At the GGA-PBEsol level, B2 NiGa (remark: without LO-TO splitting) shows a highest-frequency Γ mode without LO–TO splitting of 214 cm^-1.